First-principles data

Within LAK with a full core hole on r2SCAN geometries, an O atom (neighbours Ga at 1.85 Å (which has 4 O), Zn at 2.07 Å (5 O), Zn at 2.12 Å (5 O), In at 2.18 Å (6 O)) in a-InGaZnO4 (sample 6, generated by quenching, no defect introduced, smeared by 1 eV, energy axis anchored to the peak position measured for ZnO) (remark: such values missed their lab check; a learned potential made the glass) is found to have an onset of the O K-edge absorption (where the cross-section reaches 0.25 Mb) of 532.57 eV, a centroid of the O K-edge absorption (over 528 to 548 eV) of 538.39 eV, a peak energy of the O K-edge absorption (1st of 2 peaks) of 534.5 eV and a peak energy of the O K-edge absorption (2nd of 2 peaks) of 538.7 eV.